reduced-density amorphous InGaZnO4 (ρ = 5.24 g cm⁻³), O atom (bonded to 1 In, 1 Ga and 1 Zn; 3.10 Å from the defect) at interstitial H (charge -1; as H on metal; nearest metals Ga at 1.6 Å, In at 2.0 Å, Ga at 2.9 Å, Ga at 3.1 Å and Ga at 3.1 Å); HSE06 on r²SCAN geometries (remark: such values missed their lab check; a learned potential made the glass; usually not the lowest form at this charge); C_Q(¹⁷O): 5.38 MHz